Calculated properties

| crystal | space group | method | DOS within ~0.4 eV of E_F [states/eV per atom] |
|---|---|---|---|
| tetragonal RhCu8 | No. 139 | HSE06 | 0.288 |